First-principles data

Crystal	Space group	Method	Magnetic moment [μB per atom]
CaMg₂F₆	P6₃/mcm	r²SCAN	0.00
GdBrCl	R3m	r2SCAN+rVV10	2.67
RbB₂F₇	Cm	r2SCAN0	0.00
NiIrO₄	Cmmm	r2SCAN+U	0.00